{"formula": "the gas-phase dissociation SF4Br → SF4 + Br", "xc": "PBE0-D3(BJ)//ωB97X-D3(BJ)", "remark": "not checked against measurements; a species has a lower, rearranged form; the neutral has a lower form", "bond dissociation energy at 0 K [eV]": -0.52}
{"formula": "the gas-phase dissociation NHMe → CH2=NH + H", "case": "parent molecule: methylaminyl radical", "xc": "B2GP-PLYP-D3(BJ)//ωB97X-D3(BJ)", "remark": "not checked against measurements", "bond dissociation energy at 0 K [eV]": 1.29}
{"formula": "gas-phase dissociation α-terpinene → C9H13 (SMILES C[CH]C1=CC=C(C)CC1) + CH3", "case": "parent molecule: 1-isopropyl-4-methyl-1,3-cyclohexadiene", "xc": "B2GP-PLYP-D3(BJ)//ωB97X-D3(BJ)", "remark": "not checked against measurements; spin-contaminated", "bond dissociation energy at 0 K [eV]": 2.83}
{"formula": "gas-phase dissociation GeMe2Et → GeMeEt + CH3", "xc": "ωB97M-V//ωB97X-D3(BJ)", "remark": "not checked against measurements", "bond dissociation energy at 0 K [eV]": 2.01}
{"formula": "dissociation of gaseous AuCl(PH₃) into AuCl and PH₃", "xc": "PBE0-D3(BJ)//ωB97X-D3(BJ)", "remark": "not checked against measurements", "bond dissociation energy at 0 K [eV]": 2.44}
{"formula": "reaction W(O)H₂(g) → W(O)H(g) + H(g)", "xc": "ωB97M-V//ωB97X-D3(BJ)", "remark": "not checked against measurements", "bond dissociation energy at 0 K [eV]": 3.35}
{"formula": "the gas-phase dissociation HfH(NMe2)2 → HfH(NMe2) + NMe2", "xc": "r²SCAN-D4//ωB97X-D3(BJ)", "remark": "not checked against measurements; the spin-orbit correction may lower a closed shell slightly too much", "bond dissociation energy at 0 K [eV]": 4.05}
{"formula": "reaction TeH(g) → Te(g) + H(g)", "xc": "CCSD(T)//ωB97X-D3(BJ)", "remark": "not checked against measurements", "bond dissociation energy at 0 K [eV]": 2.70}
{"formula": "gas-phase dissociation Ga(NHMe)3 → Ga(NHMe)2 + NHMe", "xc": "B2GP-PLYP-D3(BJ)//ωB97X-D3(BJ)", "remark": "not checked against measurements", "bond dissociation energy at 0 K [eV]": 3.51}
{"formula": "dissociation of gaseous W(CF₃)Cl₅ into WCl₅ and CF₃", "xc": "r²SCAN-D4//ωB97X-D3(BJ)", "remark": "not checked against measurements", "bond dissociation energy at 0 K [eV]": 1.00}
{"formula": "the gas-phase dissociation PCl5 → PCl4 + Cl", "xc": "PBE0-D3(BJ)//ωB97X-D3(BJ)", "remark": "not checked against measurements", "bond dissociation energy at 0 K [eV]": 2.29}
{"formula": "dissociation of gaseous MoO₂Cl₂(OH₂) into MoO₂Cl₂ and H₂O", "xc": "r²SCAN-D4//ωB97X-D3(BJ)", "remark": "not checked against measurements", "bond dissociation energy at 0 K [eV]": 0.32}
{"formula": "reaction GaBr₂(g) → GaBr(g) + Br(g)", "xc": "B2GP-PLYP-D3(BJ)//ωB97X-D3(BJ)", "remark": "not checked against measurements", "bond dissociation energy at 0 K [eV]": 1.56}
{"formula": "gas-phase dissociation n-C4H10 → CH3CHCH2CH3 + H", "case": "parent molecule: butane", "xc": "PBE0-D3(BJ)//ωB97X-D3(BJ)", "remark": "not checked against measurements", "bond dissociation energy at 0 K [eV]": 3.97}
{"formula": "dissociation of gaseous Ga(CF₃)₂ into Ga(CF₃) and CF₃", "xc": "r²SCAN-D4//ωB97X-D3(BJ)", "remark": "not checked against measurements", "bond dissociation energy at 0 K [eV]": 1.21}
{"formula": "dissociation of gaseous P(SH)₂ into P(SH) and SH", "xc": "PBE0-D3(BJ)//ωB97X-D3(BJ)", "remark": "not checked against measurements; a ground state's spin is unsure", "bond dissociation energy at 0 K [eV]": 2.80}